DFT results

- Ge₃Si₄C₃ [R3m, No. 160], uniaxial strain ∥ [112̄0]: +4.5%: PET-OMAD-S (machine-learned potential) E_strain 13.54 meV atom⁻¹, uniaxial stress (tension positive) 6.467 GPa
- Ag₅PO₄F₂ [Amm2, No. 38], uniaxial strain ∥ [100]: -1.5%: SOGGA E_strain 0.625 meV atom⁻¹, uniaxial stress (tension positive) -1.033 GPa
- Ir2Co3PtAl2 [Pmmm], -1% biaxial strain in the (001) plane: PET-OMat-S (machine-learned potential) E_strain 1.963 meV atom⁻¹, half-trace of the in-plane stress tensor (compression negative) -2.487 GPa
- GaHg₂NaS₄ [I4̄2m, No. 121], under biaxial strain of +1.5% in the (001) plane: MACE-MPA-0+D3(BJ) (machine-learned potential) E_strain 0.912 meV atom⁻¹, half-trace of the in-plane stress tensor (compression negative) 0.409 GPa